Simulation summary

We ran r²SCAN+rVV10 on the etch step *Si + *NH2 + HF(g) → *Si-F + NH3(g) (HF turning NH2 into NH3; once the site has reacted with 2 HF) on clean (0001) face of beta-Si3N4 (1.50 nm² cell) (remark: not checked against measurements; other bonds change too; the surface is metastable, as it has a lower form) and found that its relative energy of the separated products (separated reactants = 0) is -0.39 eV.
We ran CCSD(T)//PBE0-D3(BJ) on the gas-phase reaction GeEtCl3 → GeEtCl2 + Cl and found that its reaction enthalpy for bond cleavage at 298 K is 391.5 kJ/mol.
We ran HSE06 (relaxed in HSE06) on interstitial H in amorphous Ga-Zn-O with an Ga/Zn atomic ratio of 1/2 (156-atom sample no. 5, Fermi level at the conduction band minimum, against ½H2) (remark: a learned potential made the glass; not checked against measurements) and found that its ΔEf of the most stable configuration among the sites, q = +1 is -0.56 eV and its energy of formation at the most favourable site (charge -1, only the hydride included at -1) is -0.27 eV.
When AlMe3 adsorbed on dried amorphous SiO2, with strained, exposed Si and 1.4 free OH per nm² (coverage 0.69 per nm², intact) is calculated with r²SCAN+rVV10 (remark: partly dissociated, with a bond stretched by over 18%; one small patch, and a learned potential made the glass; the surface is metastable, as it has a lower form; at best metastable, as a reacted form is lower in r2SCAN+rVV10), the surface distortion energy is 2.33 eV, the adsorbate strain energy (distortion/interaction analysis) is 2.12 eV, the interaction energy of the deformed adsorbate and surface is -5.98 eV and the Ec^nl contribution to E_ads is -0.28 eV.
We ran optB88-vdW//rev-vdW-DF2 on scission of chemisorbed CH3Cl into adsorbed CH3 and adsorbed Cl on CsCl-type RuSi(110) with Ru/Si termination (remark: not checked against measurements) and found that its reaction energy relative to isolated adsorbed species, without coadsorbate interactions is -0.50 eV.
When Ca-Si codoped zincblende AlN with 8.33% and 8.33% of the cations replaced, respectively (stress-free, one quasi-random Al40Ca4Si4N48 cell) is calculated with PBEsol (remark: not checked against measurements), the a lattice parameter is 4.425 Å.
We ran ωB97M-V//PBE0-D3(BJ) on the gas-phase reaction RhCp(vtms)(CO) → RhCp(CO) + SiMe3(vinyl) (vtms: vinyltrimethylsilane) (remark: not checked against measurements; a ground state's spin is unsure) and found that its reaction enthalpy for bond cleavage at 298 K is 194.2 kJ/mol, its reaction Gibbs energy, ΔrG, at T = 298 K and p = 1 bar is 133 kJ/mol, its reaction Gibbs energy, ΔrG, at T = 500 K and p = 1 bar is 90 kJ/mol and its reaction Gibbs energy, ΔrG, at T = 700 K and p = 1 bar is 48 kJ/mol.
When the inner-site N_S defect in an isolated TiS3 monolayer is calculated with HSE06 (remark: such values missed their lab check), the (0/+) charge transition level above the VBM is 0.13 eV, the (0/+) charge transition level below the CBM is 0.96 eV, the vacuum-aligned ε(+1/0) is -5.64 eV, the (−/0) charge transition level above the VBM is 0.65 eV, the (−/0) charge transition level below the CBM is 0.45 eV and the vacuum-aligned ε(0/-1) is -5.12 eV.
We ran r2SCAN on Sc at the Σ11 (113)[1-10] symmetric tilt grain boundary of fcc Ir (substituting for Ir 1.3 Å from the boundary plane, one solute atom per 0.86 nm²) (remark: this method missed its lab check) and found that its segregation energy ΔE_seg from a bulk Ir substitutional site (negative if bound) is -0.10 eV.
We ran r²SCAN+rVV10 on the monoclinic polymorph of HfO2 (space group P21/c) (clamped to the polar phase's (001) plane at 0% biaxial strain, in its own lowest orientation) and found that its mass per unit volume is 10.277 g cm⁻³ and its effective polar phonon frequency is 347 cm^-1.
When cubic Ta (tantalum metal) (Im-3m, cubic) (in uniaxial strain normal to (110), lateral lattice held) is calculated with r2SCAN, the stiffness of the softest long-wavelength acoustic mode at a tensile strain of 6% is 35.8 GPa.
We ran LAK on r²SCAN geometries on an O atom (bonded to 2 Ga; 2.74 Å from the defect) at an O vacancy (charge +2; the missing O was bonded to 3 Ga; nearest metals Ga at 2.5 Å, Ga at 2.6 Å, Ga at 2.8 Å, Zn at 3.5 Å and Ga at 3.6 Å) in non-crystalline In–Ga–Zn oxide with [In]:[Ga]:[Zn] = 1:2:1 (remark: such values missed their lab check; a learned potential made the glass; includes a lasting rearrangement of the glass) and found that its ¹⁷O quadrupole coupling C_Q (eQV_zz/h) is -6.23 MHz.
When cleavage of the Si–O bond in Si(CH3)(OH)2-OSiH3, a molecular model of low-k organosilicate glass, by aqueous H3PO4 + H3O⁺ (3 further explicit waters, etchant at 1 mol/L, its parts already together, an alternative to the lowest path found, direct path with no adduct) is calculated with PBE0-D3(BJ)/SMD//B3LYP-D4 (remark: this method missed its lab check), the Gibbs energy of activation at 25 °C taken as the largest increase from the reactants or any preceding minimum is 69.0 kJ/mol.
When polar orthorhombic (Pca21) ZrO2 with Sc on 6.25% of the cation sites and compensating vacancies on 1.56% of the O sites ((001) film at +2% biaxial strain, one quasi-random Zr30Sc2O63 cell) is calculated with r²SCAN+rVV10, the mass per unit volume is 5.708 g cm⁻³ and the effective polar phonon frequency is 284 cm^-1.
When an O_i center in 2H-tungsten disulphide (in the growth that favours it most, with chemical potentials relative to the elements of -2.2 eV for O) is calculated with r²SCAN+rVV10 with HSE06 band edges (remark: a lower state may be missing; not checked against measurements), the energy of formation for net charge 0 with the electron chemical potential at the VBM is 2.15 eV and the formation energy ΔEf with the Fermi level at the center of the bandgap is 2.15 eV.
When regular O atom near the a-HfO2/a-In2O3 interface (1.0 Å into the amorphous HfO2 from interface 1, total charge +1, reaction: O-H → H on another O, sought towards the channel's middle) is calculated with r²SCAN + harmonic transition-state theory (remark: one path at one site in one model; only H's modes are counted, with one too many at the saddle; no tunnelling; not checked against measurements), the KIE (kH/kD) of the reverse reaction at 125 °C is 2.7 and the KIE (kH/kD) of the reverse reaction at 400 °C is 1.7.
When a C atom (bonded to 3 H and N; one of 8 alike) of intact adsorbed Ti(NMe2)4 on Ru(0001), with a quarter layer of O in hcp hollows (2×2) (coverage 0.99 per nm²) is calculated with r²SCAN+rVV10, the bond distance R(C–H) is 1.10 Å, the bond distance R(C–N) is 1.44 Å and the height above the topmost non-hydrogen atom of the adsorbate-free surface is 1.9 Å.
We ran rev-vdW-DF2//r²SCAN+rVV10 on XeF2 on Si(111) terminated by one H atom per surface Si atom (coverage 0.87 per nm², reacted: split into Xe (unbound), F (on Si) and HF (with H from the surface, unbound), 2 Xe-F bonds opened) (remark: not checked against measurements; other products may be lower) and found that its reaction energy for chemisorption from the gas, with reaction at the surface (negative = exothermic) is -5.22 eV.
When Si2H6(ads) → 2 SiH3(ads) on Rh(111) with 9.9 preadsorbed Si atoms per nm² (1.01 nm² cell) is calculated with r²SCAN+rVV10//rev-vdW-DF2 (remark: the same calculation in rev-vdW-DF2 missed its lab check on clean surfaces' barriers; the slab's lower magnetic state isn't used), the reaction barrier measured from the adsorbed reactant is 0.40 eV, the activation energy of the reverse reaction from the separately adsorbed products is 2.02 eV and the transition-state energy relative to the gas-phase reactant is 0.00 eV.
When a Hg_Si center in 4H-carborundum (on the hexagonal site of Si, net spin 2 μB at charge 0 and 1 μB at charge -1) is calculated with r²SCAN + one-dimensional multiphonon theory with HSE06 coupling (remark: the carrier changes its orbital on the way; from an extrapolated curve; other routes probably dominate; such values missed their lab check badly, and real capture can be far faster), the hole capture cross section by direct multiphonon emission at 300 K for the defect in charge state -1 is 3.1e-16 cm².
We ran r²SCAN on r²SCAN+rVV10 geometries on a C atom (in C2H6N; bonded to 3 H and N; one of 2 alike) of the adsorbed product of the step Ge-H* + SiMe3(NMe2) → Ge-NMe2* + SiHMe3 on Ge(100)-(2×1):H with H–Ge–Ge–H dimers (coverage 0.78 per nm²) (remark: the product may have lower forms) and found that its Bader effective charge of carbon in the ground state is 0.31 e, its Bader charge of C with the core hole (hole charge included) is -0.78 e and its ΔN_Bader of the adsorbate (core-hole state minus ground state, overestimates charge transfer) is 0.23.
We ran optB88-vdW//rev-vdW-DF2 on the reaction TiI* → Ti* + I* on Si-terminated C54-TiSi2(111) precovered with 8.8 Si per nm² (1.36 nm² cell) (remark: this method puts whole depositions too far uphill) and found that its reaction energy relative to isolated adsorbed species, without coadsorbate interactions is 0.79 eV.
When the H_i-C_N complex in cubic BN (boron nitride) (F-43m, cubic) (in its lowest form at each charge) is calculated with r2SCAN (remark: the pair may not be bound; not checked against measurements), the (2−/0) charge transition level above the VBM is 4.76 eV, the ∂(ε(0/-2) − E_VBM)/∂P is 11 meV/GPa and the pressure coefficient of EC − ε(0/-2) is -7 meV/GPa.
When the bcc Mo(110) / 7.1 Cl atoms per nm² / bcc Mo(110) junction (listed from the bottom up, close-packed rows parallel) is calculated with PBEsol + Landauer transport (remark: the same calculation in r2SCAN missed its lab check on sharp joins of pure metals; an idealized interface), the area-specific resistance is 1.11 fΩ m², the electron reflection coefficient R (mean) is 56.9 % and the Landauer G/A is 0.5142 ×10¹⁵ S/m².
We ran HSE06 on an In_Ce center in ceria (cerium(IV) oxide) (remark: this charge state isn't settled) and found that its nearest-neighbour distance dNN of In (neighbour: O), charge +3 is 2.08 Å and its In dopant offset from the lattice site at q = +3 is 0.57 Å.
When the gas-phase ion-pair formation e⁻ + RuCp(SiH3)(CO) → Ru(SiH3)(CO)⁺ (rearranged) + Cp⁻ + e⁻ is calculated with B2GP-PLYP-D3(BJ)//ωB97X-D3(BJ) (remark: not checked against measurements), the thermochemical onset at 0 K is 9.83 eV.
When polar orthorhombic (Pca21) HfO2 with Ti on 6.25% of the cation sites ((111) film at -3% biaxial strain, one quasi-random Hf30Ti2O64 cell, single domain, axis 1 the long one and 3 along the polarization as counted from fluorite) is calculated with PBEsol (remark: not checked against measurements), the piezoelectric modulus d33,f of a laterally clamped film along the surface normal is -2.50 pm/V.
We ran r²SCAN+rVV10 on one Sb atom on free-standing graphene with a divacancy rebuilt as three pentagons and three heptagons (where it lands, in a periodic sheet of 70 atoms) and found that its work function on the adatom side of the sheet is 4.53 eV.
When an O atom (bonded to 1 In, 1 Ga and 1 Zn; 2.71 Å from the defect) at interstitial H (charge -1; as H on metal; nearest metals Ga at 1.6 Å, Ga at 2.0 Å, Ga at 2.8 Å, Zn at 3.3 Å and In at 3.4 Å) in a-InGaZnO4 (low density, 4.75 g/cc) is calculated with r2SCAN (remark: not checked against measurements; a learned potential made the glass; usually not the lowest form at this charge; without the cell's charged background, about 0.2 eV higher per unit of positive charge; with the core hole its sign may differ), the initial-state O 1s core-level binding energy shift relative to the O average in the defect-free film is -0.03 eV and the defect-induced initial-state shift in the O 1s binding energy of the same atom is -0.13 eV.
When Re on Al's site in α-Al2O3 (R-3c) (charge +1, 3 unpaired electrons, no free-carrier scattering, 1e20 defects/cm³, averaged over directions) is calculated with HSE06 (partly with r²SCAN force constants) + T-matrix and Boltzmann transport (remark: the same calculation in r2SCAN missed its lab check on dopants that give free carriers; the defect's scattering is probably a little low; leaves out scattering by the defect's spin or reorientation; may not be converged in the phonon mesh), the kL (T = 300 K, boundary scattering length 20 nm) is 10.4 W/mK, the kL (T = 300 K, boundary scattering length 100 nm) is 15.1 W/mK and the kL (T = 300 K, boundary scattering length 1000 nm) is 20.6 W/mK.
We ran ωB97X-D3(BJ) on gaseous Hf(MeCp)(NMe2)⁺ (doublet, rearranged, cation of: (dimethylamido)(methylcyclopentadienyl)hafnium) and found that its shortest Hf–C interatomic distance is 2.421 Å and its distance between the hafnium and nitrogen atoms is 1.959 Å.
We ran r²SCAN+rVV10//rev-vdW-DF2 on the reaction hfac* → CF3C(O)CC(CF3)O* + H* on Al-terminated θ-CuAl2(001) (hfac: hexafluoroacetylacetonate) (remark: the same calculation in rev-vdW-DF2 missed its lab check; the surface itself rearranges; the saddle has no imaginary mode on a rigid slab; a much lower path may exist) and found that its reaction barrier measured from the adsorbed reactant is 2.10 eV.